Calculated properties

Within HSE06, Sn7C [Pm] (remark: without LO-TO splitting) is found to have a top zone-centre optical mode of 541 cm^-1.

MoSi2-type PdTi₂ [I4/mmm] (ε_[100] = -1.5%, uniaxial) was studied in HSE06 (remark: without LO-TO splitting), where its top zone-centre optical mode equals 331 cm^-1.

Sc₃Cu₃SiSe₈ [P-4] (under biaxial strain of -3.6% in the (001) plane) was studied in PBEsol (remark: without LO-TO splitting), where its top zone-centre optical mode equals 397 cm^-1.

ZnInTlSiTe₄ [I222] (ε_[100] = +0.5%, uniaxial) was studied in SevenNet-l3i5 (machine-learned potential) (remark: without LO-TO splitting), where its top zone-centre optical mode equals 326 cm^-1.

Na2AcYS4 [P2/m] (at 6 GPa) was studied in PBEsol (remark: without LO-TO splitting), where its top zone-centre optical mode equals 297 cm^-1.

MoLuO₄Br [P-1] was studied in PBEsol (remark: without LO-TO splitting), where its top zone-centre optical mode equals 944 cm^-1.

Within r²SCAN, Ga₂InPAs₂ [Imm2] (remark: without LO-TO splitting) is found to have a top zone-centre optical mode of 336 cm^-1.

Within PBEsol, Cu₄NbLi [F-43m] (remark: without LO-TO splitting) is found to have a top zone-centre optical mode of 373 cm^-1.

KTlS3 [Cmc21] was studied in r²SCAN (remark: without LO-TO splitting), where its top zone-centre optical mode equals 459 cm^-1.

Within PBEsol, Lu₃MgO [Pm-3m] (remark: without LO-TO splitting) is found to have a top zone-centre optical mode of 379 cm^-1.

Within r²SCAN, CdAg₂GeTe₄ [I-42m] (remark: without LO-TO splitting) is found to have a top zone-centre optical mode of 220 cm^-1.

Within HSE06, Ta₂NbC₂ [R-3m] (remark: without LO-TO splitting) is found to have a top zone-centre optical mode of 658 cm^-1.

Within SevenNet-l3i5 (machine-learned potential), ZnZrSc [P4/nmm] (remark: without LO-TO splitting) is found to have a top zone-centre optical mode of 179 cm^-1.

Within PBEsol, SnSi₃C₆ [Cm] (under 10 GPa pressure) (remark: without LO-TO splitting) is found to have a top zone-centre optical mode of 1114 cm^-1.

Y4Ga2Al [R-3m] was studied in SevenNet-0 (machine-learned potential) (remark: without LO-TO splitting), where its top zone-centre optical mode equals 207 cm^-1.

Au₂RhLa [I4/mmm] was studied in HSE06 (remark: without LO-TO splitting), where its top zone-centre optical mode equals 156 cm^-1.

GaAsS₄ [I-4] (under 3 GPa pressure) was studied in r²SCAN (remark: without LO-TO splitting), where its top zone-centre optical mode equals 418 cm^-1.

GeSi5C2 [Amm2] (at 1.5 GPa) was studied in PBEsol (remark: without LO-TO splitting), where its top zone-centre optical mode equals 659 cm^-1.

Within PET-OMat-S (machine-learned potential), Sc2Se3 [Immm] (remark: without LO-TO splitting) is found to have a top zone-centre optical mode of 267 cm^-1.

Within optPBE-vdW, cubic calcium metasilicate perovskite (remark: without LO-TO splitting) is found to have a top zone-centre optical mode of 698 cm^-1.

Within PET-OMat-S (machine-learned potential), Al₂AuNi [R3m] (remark: without LO-TO splitting) is found to have a top zone-centre optical mode of 361 cm^-1.

Within vdW-DF-C09, Mg4LaY [F-43m] (remark: without LO-TO splitting) is found to have a top zone-centre optical mode of 328 cm^-1.

Within r2SCAN+D3(BJ), SnZrHf₂Se₈ [P3m1] ([11-20], [0001] shear strain component = +1.2%) (remark: without LO-TO splitting) is found to have a top zone-centre optical mode of 267 cm^-1.

Zn₄MgS₄Se [Imm2] was studied in PBEsol (remark: without LO-TO splitting), where its top zone-centre optical mode equals 395 cm^-1.

Within LDA, CdLaAsO [P4/nmm] (constrained to the LaZnAsO lattice) (remark: without LO-TO splitting) is found to have a top zone-centre optical mode of 458 cm^-1.

Within r²SCAN, Sn₂AlZn₃Y₃La₃ [Imm2] (constrained to the La₃Y₃Zn₃AlGa₂ lattice) (remark: without LO-TO splitting) is found to have a top zone-centre optical mode of 249 cm^-1.

Within MACE-MPA-0 (machine-learned potential), Ga₂Hf [Cmcm] (remark: without LO-TO splitting) is found to have a top zone-centre optical mode of 206 cm^-1.

Fr₆Se₂IBr [P-6m2] ((0001) biaxial strain, ε∥ = +2%, ε⊥ = 0) was studied in r²SCAN (remark: without LO-TO splitting), where its top zone-centre optical mode equals 136 cm^-1.

Within PBEsol, Sn5SSe3Te [R3m] (remark: without LO-TO splitting) is found to have a top zone-centre optical mode of 199 cm^-1.

Within PET-OMat-S (machine-learned potential), Mo₂GeSn [R-3m] (remark: without LO-TO splitting) is found to have a top zone-centre optical mode of 311 cm^-1.

Within PBEsol, Ga₃InAs₃N [Pm] (ε_[001] = +3.6%, uniaxial) (remark: without LO-TO splitting) is found to have a top zone-centre optical mode of 542 cm^-1.

Within HSE06, Zn₃Si [P6₃/mmc] (remark: without LO-TO splitting) is found to have a top zone-centre optical mode of 273 cm^-1.